[HSE06 (partly with r²SCAN force constants) + T-matrix and Boltzmann transport] ZnInGaO4 [R3m], Ce on Ga's site, ordered model, charge +1, no free-carrier scattering, 1e20 defects/cm³ (remark: the same calculation in r2SCAN missed its lab check on dopants that give free carriers; the defect's scattering is probably a little low; the real, disordered material conducts heat much less well): lattice thermal conductivity perpendicular to the c axis at 300 K = 21.7 W/m·K, κL ∥ c at 300 K = 15.5 W/m·K
[HSE06 (partly with r²SCAN force constants) + T-matrix and Boltzmann transport] cubic ZnTe [F-43m], substitutional Al on the Zn site, +1 charge state, excluding phonon scattering by free carriers (remark: the same calculation in r2SCAN missed its lab check on dopants that give free carriers; the defect's scattering is probably a little low): lattice thermal conductivity at 300 K for a defect concentration of 1 × 10¹⁷ cm⁻³ = 17.9 W/m·K, lattice thermal conductivity (LTC) with 1 × 10^18 defects/cm^3 at T = 300 K = 17.9 W/m·K, kL (300 K, defect conc. 1e19 cm⁻³) = 17.7 W/m·K, κph (T = 300 K, N_def = 1 × 10²⁰ cm⁻³) = 16.1 W/m·K, 300 K lattice thermal conductivity at a defect density of 1E21 cm-3 = 10.3 W/m·K
[HSE06 (partly with r²SCAN force constants) + T-matrix and Boltzmann transport] m-ZrO2, substitutional H on the O site, O_3c site, defect charge -1, N_def = 1×10²⁰ cm⁻³, scattering by carriers omitted, directional average (remark: the same calculation in r2SCAN missed its lab check on dopants that give free carriers; the change in the bonds probably reaches beyond the atoms calculated; the host's anharmonic force constants fit less well than usual): lattice thermal conductivity κL at 300 K in the mass-only approximation for defect scattering = 10.6 W/m·K
[r²SCAN + T-matrix and Boltzmann transport] 3C-SiC [F-43m], Sn on C's site, charge +2, 2 unpaired electrons, no free-carrier scattering, 1e20 defects/cm³ (remark: this method missed its lab check on dopants that give free carriers; the defect's scattering is probably a little low; leaves out scattering by the defect's spin or reorientation; may not be converged in the phonon mesh; rough, as its electronic state depends on the k-points): phonon thermal conductivity at 300 K with defect-induced force-constant changes but no mass difference = 211 W/m·K
[PBEsol (partly with r²SCAN force constants) + T-matrix and Boltzmann transport] diamond-cubic Ge [Fd-3m], Te on Ge's site, charge +1, 1 unpaired electron, no free-carrier scattering (remark: the same calculation in r2SCAN missed its lab check on dopants that give free carriers; leaves out scattering by the defect's spin or reorientation; from a small supercell, whose images affect the defect strongly; the host's gap nearly or wholly closes in this functional): lattice thermal conductivity at 300 K for a defect concentration of 1 × 10¹⁷ cm⁻³ = 49.9 W/m·K, lattice thermal conductivity (LTC) with 1 × 10^18 defects/cm^3 at T = 300 K = 49.6 W/m·K, kL (300 K, defect conc. 1e19 cm⁻³) = 46.8 W/m·K, κph (T = 300 K, N_def = 1 × 10²⁰ cm⁻³) = 34.8 W/m·K, 300 K lattice thermal conductivity at a defect density of 1E21 cm-3 = 16.2 W/m·K
[PBEsol (partly with r²SCAN force constants) + T-matrix and Boltzmann transport] zinc-blende AlSb, H interstitial, q = +1, defect density 1×10²⁰ cm⁻³, without phonon-carrier scattering (remark: the same calculation in r2SCAN missed its lab check on dopants that give free carriers; the defect's scattering is probably a little low; rough, as an atom is too loosely held to be harmonic): lattice thermal conductivity at 300 K with defect scattering from force-constant changes only (defect mass neglected) = 24.2 W/m·K
[PBEsol (partly with r²SCAN force constants) + T-matrix and Boltzmann transport] monoclinic HfO2 [P21/c], P interstitial, defect charge +3, conc. 1E20 cm-3, w/o free-carrier scattering, directional avg. (remark: the same calculation in r2SCAN missed its lab check on dopants that give free carriers; the defect's scattering is probably a little low; the host's anharmonic force constants fit less well than usual): lattice thermal conductivity κL at 300 K for a boundary mean free path of 20 nm = 4.20 W/m·K, lattice thermal conductivity κL at 300 K for a boundary mean free path of 100 nm = 6.19 W/m·K, lattice thermal conductivity κL at 300 K for a boundary mean free path of 1000 nm = 8.60 W/m·K
[r²SCAN + T-matrix and Boltzmann transport] α-Ga2O3 [R-3c], As on O's site, charge +5, As relaxed off the site, like an interstitial beside a vacancy, no free-carrier scattering, averaged over directions (remark: this method missed its lab check on dopants that give free carriers; the defect's scattering is probably a little low; rough, as it's largely extrapolated to long waves; rough, as a distortion around the defect is nearly unstable): 300 K lattice thermal conductivity at a defect density of 1E21 cm-3 = 3.46 W/m·K
[PBEsol (partly with r²SCAN force constants) + T-matrix and Boltzmann transport] cubic diamond (C), Te at a substitutional site, q = +1, 1 unpaired spin, without phonon-carrier scattering (remark: the same calculation in r2SCAN missed its lab check on dopants that give free carriers; leaves out scattering by the defect's spin or reorientation; from a small supercell, whose images affect the defect strongly): lattice thermal conductivity at 300 K for a defect concentration of 1 × 10¹⁷ cm⁻³ = 2270 W/m·K, lattice thermal conductivity (LTC) with 1 × 10^18 defects/cm^3 at T = 300 K = 2020 W/m·K, kL (300 K, defect conc. 1e19 cm⁻³) = 1190 W/m·K, κph (T = 300 K, N_def = 1 × 10²⁰ cm⁻³) = 327 W/m·K
[HSE06 (partly with r²SCAN force constants) + T-matrix and Boltzmann transport] alpha-Al2O3 [R-3c], C on O's site, neutral, 2 unpaired electrons, 1e20 defects/cm³, averaged over directions (remark: the same calculation in r2SCAN missed its lab check; leaves out scattering by the defect's spin or reorientation): lattice thermal conductivity κL at 300 K for a boundary mean free path of 20 nm = 12.1 W/m·K, lattice thermal conductivity κL at 300 K for a boundary mean free path of 100 nm = 20.1 W/m·K, lattice thermal conductivity κL at 300 K for a boundary mean free path of 1000 nm = 29.7 W/m·K
[r²SCAN + T-matrix and Boltzmann transport] diamond cubic Si [Fd-3m], Te at a substitutional site, 1 × 10²⁰ neutral defects per cubic centimeter (remark: this method missed its lab check; rough, as its electronic state depends on the k-points; sensitive to a small gap between the defect's levels): lattice thermal conductivity κL at 300 K for a boundary mean free path of 20 nm = 12.7 W/m·K, lattice thermal conductivity κL at 300 K for a boundary mean free path of 100 nm = 21.9 W/m·K, lattice thermal conductivity κL at 300 K for a boundary mean free path of 1000 nm = 30.3 W/m·K
[HSE06 (partly with r²SCAN force constants) + T-matrix and Boltzmann transport] wurtzite ZnO, Mg interstitial, defect charge +2, conc. 1E20 cm-3, w/o free-carrier scattering, directional avg. (remark: the same calculation in r2SCAN missed its lab check on dopants that give free carriers; the defect's scattering is probably a little low; rough, as an atom is too loosely held to be harmonic): lattice thermal conductivity at 300 K with defect scattering from force-constant changes only (defect mass neglected) = 29.2 W/m·K
[PBEsol (partly with r²SCAN force constants) + T-matrix and Boltzmann transport] zinc-blende GaAs [F-43m], B interstitial, q = -1, defect density 1×10²⁰ cm⁻³, without phonon-carrier scattering (remark: the same calculation in r2SCAN missed its lab check on dopants that give free carriers; the defect's scattering is probably a little low; from a small supercell, whose images affect the defect strongly): lattice thermal conductivity κL at 300 K for a boundary mean free path of 20 nm = 3.82 W/m·K, lattice thermal conductivity κL at 300 K for a boundary mean free path of 100 nm = 5.97 W/m·K, lattice thermal conductivity κL at 300 K for a boundary mean free path of 1000 nm = 8.73 W/m·K
[HSE06 (partly with r²SCAN force constants) + T-matrix and Boltzmann transport] zinc-blende GeSi, Pt interstitial, ordered structure, neutral charge state, defect concentration 1×10²⁰ cm⁻³ (remark: the same calculation in r2SCAN missed its lab check; may not be converged in the phonon mesh; from a small supercell, whose images affect the defect strongly; the real, disordered material conducts heat much less well; rough, as an atom is too loosely held to be harmonic): lattice thermal conductivity at 300 K with defect scattering from force-constant changes only (defect mass neglected) = 64.3 W/m·K
[PBEsol (partly with r²SCAN force constants) + T-matrix and Boltzmann transport] zinc-blende BP, As interstitial, q = +1, defect density 1×10²⁰ cm⁻³, without phonon-carrier scattering (remark: the same calculation in r2SCAN missed its lab check on dopants that give free carriers; from a small supercell, whose images affect the defect strongly): lattice thermal conductivity at 300 K with defect scattering from force-constant changes only (defect mass neglected) = 158 W/m·K
[HSE06 (partly with r²SCAN force constants) + T-matrix and Boltzmann transport] zinc-blende GaP, substitutional Ru on the Ga site, q = +1, defect density 1×10²⁰ cm⁻³, without phonon-carrier scattering (remark: the same calculation in r2SCAN missed its lab check on dopants that give free carriers; the defect's scattering is probably a little low; from a small supercell, whose images affect the defect strongly): lattice thermal conductivity κL at 300 K for a boundary mean free path of 20 nm = 7.37 W/m·K, lattice thermal conductivity κL at 300 K for a boundary mean free path of 100 nm = 18.8 W/m·K, lattice thermal conductivity κL at 300 K for a boundary mean free path of 1000 nm = 47.0 W/m·K
[r²SCAN + T-matrix and Boltzmann transport] cubic BN, substitutional Cl on the N site, neutral charge state (remark: this method missed its lab check): lattice thermal conductivity at 300 K for a defect concentration of 1 × 10¹⁷ cm⁻³ = 812 W/m·K, lattice thermal conductivity (LTC) with 1 × 10^18 defects/cm^3 at T = 300 K = 790 W/m·K, kL (300 K, defect conc. 1e19 cm⁻³) = 653 W/m·K, κph (T = 300 K, N_def = 1 × 10²⁰ cm⁻³) = 356 W/m·K, 300 K lattice thermal conductivity at a defect density of 1E21 cm-3 = 150 W/m·K
[HSE06 (partly with r²SCAN force constants) + T-matrix and Boltzmann transport] periclase (MgO), Cu interstitial, q = +2, 1 unpaired spin, without phonon-carrier scattering (remark: the same calculation in r2SCAN missed its lab check on dopants that give free carriers; the defect's scattering is probably a little low; leaves out scattering by the defect's spin or reorientation; may not be converged in the phonon mesh; rough, as an atom is too loosely held to be harmonic): lattice thermal conductivity at 300 K for a defect concentration of 1 × 10¹⁷ cm⁻³ = 54.7 W/m·K, lattice thermal conductivity (LTC) with 1 × 10^18 defects/cm^3 at T = 300 K = 53.6 W/m·K, kL (300 K, defect conc. 1e19 cm⁻³) = 48.0 W/m·K, κph (T = 300 K, N_def = 1 × 10²⁰ cm⁻³) = 28.2 W/m·K, 300 K lattice thermal conductivity at a defect density of 1E21 cm-3 = 7.83 W/m·K
[PBEsol (partly with r²SCAN force constants) + T-matrix and Boltzmann transport] beta-Si3N4 [P63/m], substitutional Sr on the Si site, orientationally averaged, 1×10²⁰ cm⁻³ defects in the -2 charge state, Sr displaced on relaxation into an interstitial–vacancy-like pair, without phonon–carrier scattering (remark: the same calculation in r2SCAN missed its lab check on dopants that give free carriers; the defect's scattering is probably a little low; this method makes the pure crystal's conductivity far too high): lattice thermal conductivity κL at 300 K for a boundary mean free path of 20 nm = 14.1 W/m·K, lattice thermal conductivity κL at 300 K for a boundary mean free path of 100 nm = 23.9 W/m·K, lattice thermal conductivity κL at 300 K for a boundary mean free path of 1000 nm = 35.9 W/m·K
[r²SCAN + T-matrix and Boltzmann transport] rutile SnO2 [P42/mnm], Mg on Sn's site, charge -1, 1 unpaired electron, no free-carrier scattering, 1e20 defects/cm³ (remark: this method missed its lab check on dopants that give free carriers; the defect's scattering is probably a little low; leaves out scattering by the defect's spin or reorientation; the change in the bonds probably reaches beyond the atoms calculated; sensitive to a small gap between the defect's levels): lattice thermal conductivity perpendicular to the c axis at 300 K = 29.1 W/m·K, κL ∥ c at 300 K = 39.3 W/m·K
[HSE06 (partly with r²SCAN force constants) + T-matrix and Boltzmann transport] wurtzite AlN [P63mc], interstitial Cr, charge +3, 3 unpaired electrons, no free-carrier scattering, 1e20 defects/cm³, averaged over directions (remark: the same calculation in r2SCAN missed its lab check on dopants that give free carriers; the defect's scattering is probably a little low; leaves out scattering by the defect's spin or reorientation): lattice thermal conductivity κL at 300 K for a boundary mean free path of 20 nm = 24.4 W/m·K, lattice thermal conductivity κL at 300 K for a boundary mean free path of 100 nm = 46.9 W/m·K, lattice thermal conductivity κL at 300 K for a boundary mean free path of 1000 nm = 81.0 W/m·K
[PBEsol (partly with r²SCAN force constants) + T-matrix and Boltzmann transport] w-InN, substitutional Hf on the In site, defect charge +1, conc. 1E20 cm-3, w/o free-carrier scattering, directional avg. (remark: the same calculation in r2SCAN missed its lab check on dopants that give free carriers; the host's gap nearly or wholly closes in this functional): lattice thermal conductivity κL at 300 K in the mass-only approximation for defect scattering = 80.4 W/m·K
[HSE06 (partly with r²SCAN force constants) + T-matrix and Boltzmann transport] zinc-blende InAs [F-43m], W on In's site, charge +1, 2 unpaired electrons, no free-carrier scattering, 1e20 defects/cm³ (remark: the same calculation in r2SCAN missed its lab check on dopants that give free carriers; the defect's scattering is probably a little low; leaves out scattering by the defect's spin or reorientation): lattice thermal conductivity κL at 300 K for a boundary mean free path of 20 nm = 2.99 W/m·K, lattice thermal conductivity κL at 300 K for a boundary mean free path of 100 nm = 6.48 W/m·K, lattice thermal conductivity κL at 300 K for a boundary mean free path of 1000 nm = 13.1 W/m·K
[HSE06 (partly with r²SCAN force constants) + T-matrix and Boltzmann transport] tetragonal GeO2, Al interstitial, q = +3, without phonon-carrier scattering, orientational average (remark: the same calculation in r2SCAN missed its lab check on dopants that give free carriers; the defect's scattering is probably a little low): lattice thermal conductivity at 300 K for a defect concentration of 1 × 10¹⁷ cm⁻³ = 52.4 W/m·K, lattice thermal conductivity (LTC) with 1 × 10^18 defects/cm^3 at T = 300 K = 51.9 W/m·K, kL (300 K, defect conc. 1e19 cm⁻³) = 47.8 W/m·K, κph (T = 300 K, N_def = 1 × 10²⁰ cm⁻³) = 31.7 W/m·K, 300 K lattice thermal conductivity at a defect density of 1E21 cm-3 = 13.0 W/m·K
[r²SCAN + T-matrix and Boltzmann transport] bixbyite In2O3 [Ia-3], substitutional B on the In site, In site with C2 symmetry, +2 charge state, B off-center, free-carrier scattering neglected (remark: this method missed its lab check on dopants that give free carriers; the defect's scattering is probably a little low; rough, as it's largely extrapolated to long waves): 300 K lattice thermal conductivity at a defect density of 1E21 cm-3 = 4.96 W/m·K
[r²SCAN + T-matrix and Boltzmann transport] zinc-blende InP, Na interstitial, q = +1, defect density 1×10²⁰ cm⁻³, without phonon-carrier scattering (remark: this method missed its lab check on dopants that give free carriers; the defect's scattering is probably a little low): lattice thermal conductivity at 300 K with defect scattering from force-constant changes only (defect mass neglected) = 36.6 W/m·K